DFT results

DFT (PBEsol) run on Ge3 Si1 Ta4 Ti4 (Amm2, orthorhombic), +2.4% (100) biaxial strain finished: lowest optical-branch frequency at the BZ center (negative for an imaginary mode) = -49.04 cm⁻¹
r2SCAN meta-GGA run on lead germanide (Pb3Ge4) (R-3m, rhombohedral) finished: lowest optical-branch frequency at the BZ center (negative for an imaginary mode) = 18.20 cm⁻¹
SevenNet-0 (machine-learned potential) run on pyrite-type MgO2, -1.5% (001) biaxial strain finished: lowest optical-branch frequency at the BZ center (negative for an imaginary mode) = 163.1 cm⁻¹
r2SCAN meta-GGA run on Mo-Cr-W compound Mo8CrW (P-1, triclinic) finished: lowest optical-branch frequency at the BZ center (negative for an imaginary mode) = 137.9 cm⁻¹
DFT (PBEsol) run on Bi1 K3 Mg1 O6 Zn1 (C2, monoclinic) finished: lowest optical-branch frequency at the BZ center (negative for an imaginary mode) = 103.1 cm⁻¹
DFT (PBEsol) run on sodium titanium chloride (Na2TiCl6) (P-3m1, trigonal) finished: lowest optical-branch frequency at the BZ center (negative for an imaginary mode) = -74.49 cm⁻¹, direction-averaged optical dielectric constant = 3.404, n_avg (long-wavelength limit, mean over directions) = 1.845
DFT (PBEsol) run on SrMgS2 (P4/mmm) finished: lowest optical-branch frequency at the BZ center (negative for an imaginary mode) = -77.92 cm⁻¹
DFT (PBEsol) run on CoRh2In (Fm-3m) finished: lowest optical-branch frequency at the BZ center (negative for an imaginary mode) = 170.4 cm⁻¹
r2SCAN meta-GGA run on Al5InAs6 (P-31m), -1% uniaxial strain along [1-100] finished: lowest optical-branch frequency at the BZ center (negative for an imaginary mode) = 49.95 cm⁻¹
DFT (PBEsol) run on CeTaSbO (P4/nmm) finished: lowest optical-branch frequency at the BZ center (negative for an imaginary mode) = 77.13 cm⁻¹
DFT (PBEsol) run on Ca1 O6 Se1 Sn1 (P312, trigonal) finished: lowest optical-branch frequency at the BZ center (negative for an imaginary mode) = 124.6 cm⁻¹, direction-averaged optical dielectric constant = 3.754, n_avg (long-wavelength limit, mean over directions) = 1.938, Δn (ne − no) = -0.206
r2SCAN+D3(BJ) run on lithium mercury aluminum selenide (LiHg2AlSe4) (I-4, tetragonal) finished: lowest optical-branch frequency at the BZ center (negative for an imaginary mode) = 27.02 cm⁻¹, direction-averaged optical dielectric constant = 6.892, n_avg (long-wavelength limit, mean over directions) = 2.625